DFT results

Crystal; System; Theory; Remark; Result
strained Si(001)-2x1:Cl (+1.5% in-plane, negative for compression); "reaction SiH4(g) + Cl* → H* + SiH3Cl(g) (exchange with a surface group; the two bonds swap partners) at a surface Si atom, 2.44 nm² cell"; transition-state theory on ωB97M-V//r2SCAN+rVV10 with a CCSD(T) cluster correction; not checked against measurements; "log10(rate/s⁻¹) per free site from the gas at 1 Torr, 400 °C -8.9; log10(rate/s⁻¹) per free site from the gas at 1 Torr, 600 °C -6.1; log10(rate/s⁻¹) per free site from the gas at 1 Torr, 800 °C -4.3; log10(rate/s⁻¹) per free site from the gas at 1 Torr, 1000 °C -3.1"
α-cristobalite SiO2(101) with 4.9 single silanols per nm²; "reaction O-SiHCl2* + NH3 → O-SiHCl(NH2)* + HCl (co-reactant's ligand exchange; following O-H* + SiHCl3 → O-SiHCl2* + HCl; the grafted Si is bonded to one O of the surface), 1.63 nm² cell"; transition-state theory on HSE06-D3(BJ)//r2SCAN+rVV10; "r2SCAN+rVV10 missed its lab check on barriers; the products lie above the transition state"; "log10(rate/s⁻¹) per free site from the gas at 1 Torr, 100 °C 2.6; log10(rate/s⁻¹) per free site from the gas at 1 Torr, 200 °C 2.2; log10(rate/s⁻¹) per free site from the gas at 1 Torr, 300 °C 2.0; log10(rate/s⁻¹) per free site from the gas at 1 Torr, 400 °C 1.8; log k (base 10, s⁻¹) referenced to the adsorbed state, T = 100 °C 5.8; log k (base 10, s⁻¹) referenced to the adsorbed state, T = 200 °C 7.1"